Calculated properties

At the r2SCAN meta-GGA level, Ba2 Cu2 La2 O10 Si1 Zn1 [No. 41] shows a largest altermagnetic splitting between spin-up and spin-down bands of 0.24 eV, an average AM spin splitting of 0.059 eV and an energy of the lowest non-altermagnetic order relative to the lowest altermagnetic order of 5.1 meV per magnetic atom.
According to r2SCAN+U, CaCrO3 [Pnma] has a largest altermagnetic splitting between spin-up and spin-down bands of 0.14 eV, an average AM spin splitting of 0.012 eV and an energy of the lowest non-altermagnetic order relative to the lowest altermagnetic order of 0.0 meV per magnetic atom.
At the r2SCAN meta-GGA level, Fe1 N1 O1 Sr1 [No. 24] shows a largest altermagnetic splitting between spin-up and spin-down bands of 0.22 eV, an average AM spin splitting of 0.047 eV and an energy of the lowest non-altermagnetic order relative to the lowest altermagnetic order of 38.6 meV per magnetic atom.
According to r2SCAN+U, lithium manganese(III) oxide [No. 88] has a largest altermagnetic splitting between spin-up and spin-down bands of 0.48 eV, an average AM spin splitting of 0.156 eV and an energy of the lowest non-altermagnetic order relative to the lowest altermagnetic order of 4.6 meV per magnetic atom.